Calculated properties

Formula  Space group  System  Functional  Result
Heusler Pd2ZrAl  -  compare: structure  LDA against the same structure relaxed again  E − E_ref (LDA, ref: lower-energy structure in the trial report) 39 meV per atom
strontium cerium zirconium oxide (Sr8CeZr7O24)  P-1  (20-1) face  r²SCAN  surface energy 1.20 J m-2
CaPdPb intermetallic  Pnma  -  r²SCAN  density 8.22 g/cm3; energy above the convex hull of competing phases -43 meV per atom; crystal binding energy relative to isolated atoms 3.70 eV/atom; total DOS at the Fermi energy 0.42 per eV per atom
K2B4O5(OH)4·H2O  P-1  -  r²SCAN  bulk modulus 34 GPa
Hf2Al intermetallic  I4/mcm  (312) face  GGA-PBEsol  E_vac − E_F 4.08 eV
lithium silver indium telluride (LiAgIn2Te4)  I-4  (101) face  r²SCAN+rVV10  surface energy 0.42 J m-2
Al4As3N  P-43m  -  r²SCAN  density 3.80 g/cm3; energy above the convex hull of competing phases 253 meV per atom; crystal binding energy relative to isolated atoms 4.09 eV/atom
FeCo4Al3 intermetallic  P4/mmm  (111) face  r²SCAN  E_vac − E_F 4.62 eV